Simulation summary

HgZnSeTe (R3m) | TPSS | computed electronic gap between occupied and empty levels 0.000 eV
SiO2 (P6322), neutral vacant O site (Va(O)) (site 1 of 2), O-rich environment, 36 atoms per supercell | SevenNet-0+D3(BJ) (machine-learned potential) (remark: doubtful: the cell's symmetry or starting geometry may have kept it from a lower structure) | defect formation enthalpy ΔH_f 5.20 eV
Cd2SeTe (P3m1), (11-20) slab, thickness t = 9.1 Å | HSE06@PBE | computed E_g^dir 2.102 eV
Hf2Zr2CN3 (P-3m1) | PBEsol | length of lattice vector a 3.167 angstrom | cell parameter along the c axis 10.88 angstrom
CrWN2 (Pmm2) | LAK (remark: doubtful) | computed band gap E_g 0.00 eV
InCo (Pm-3m), (110) slab, thickness t = 13.0 Å | PBEsol | surface energy 1.34 J/m^2
CsRbW4O12 (F-43m) | LDA (remark: doubtful: the cell and its end members may not have kept one structure) | CsW2O6–RbW2O6 mixing energy (Fd-3m endmembers as reference) 0.084 meV/atom
Si4Ge3Sn (P3m1), Al dopant on a Si site (Al(Si)) (next to 4 Si), 25% Al doping | WC | density of states within about 0.4 eV of the Fermi energy 0.242 states/eV per atom
TiMo2ReS8 (Pmm2), neutral Ti-on-Mo antisite (Ti(Mo)) (site 1 of 2), 24 atoms per supercell, pure elements as reference | r2SCAN (remark: doubtful: it includes the strain energy of another functional's geometry) | defect formation enthalpy ΔH_f -2.46 eV
NiFe (P-6m2), (11-20) surface, 4.9 Å film | PBEsol (remark: doubtful) | near-E_F spin polarization -68.37 %
HfTiN (Pmn21), (100) surface, 6.2 Å film | PET-OMat-S (machine-learned potential) | surface energy 2.25 J/m^2
Ge5SiN8 (I-4), neutral N self-interstitial (N(i)), 28 atoms per supercell, pure elements as reference | PBE (remark: doubtful: it includes the strain energy of another functional's geometry) | defect formation enthalpy ΔH_f 4.05 eV